[r2SCAN] cubic CeCu4Hg in F-43m, #216: Ce spin moment magnitude (with SOC) = 0.48 μ_B
[r2SCAN] monoclinic MnSe3Zn2 in Cc, #9: E_above_hull = 10 meV/atom, crystal binding energy relative to isolated atoms = 3.16 eV per atom, calculated density = 4.98 g/cm³
[r2SCAN+rVV10] orthorhombic S2SnY4 in Cmcm, #63: average volume per atom = 24.8 Å3/atom
[r2SCAN shifted to the HSE06 gap] tetragonal Ba5Eu8O21Zn4 in I4/m, #87: n⊥c (λ = 589 nm) = 2.13, refractive index along the c axis at 589 nm = 2.18
[r2SCAN+rVV10 shifted to the HSE06 gap] monoclinic C3H4N2OS in P2_1/c, #14: energy at which direct absorption first reaches 1 per micrometre = 4.95 eV, calculated blueshift of the absorption onset from the bandgap = 0.10 eV, energy at which direct absorption first reaches 10 per micrometre = 4.99 eV, coefficient of direct absorption for 589 nm light = 0.00 per μm, photovoltaic efficiency limit of a 0.5 μm film from direct optical transitions = 0.0 %
[r2SCAN] HfZr2IrAg2Al3 in Amm2: spectral position of the reflectivity minimum = 400 nm, dip reflectance = 40 %
[r2SCAN+U] trigonal Cr2MoO9Sr3 in P-3m1, #164: elastic constant C11 = 313 GPa, elastic constant C12 = 96.7 GPa, elastic constant C13 = 100 GPa, elastic constant C33 = 310 GPa, elastic constant C44 = 112 GPa, elastic constant C14 = -4.9 GPa
[r2SCAN+U+rVV10] monoclinic Co(HSeO3)2·2H2O in P2_1/c, #14: spin splitting between the valence band edges = 0.22 eV, spin splitting between the conduction band edges = 0.52 eV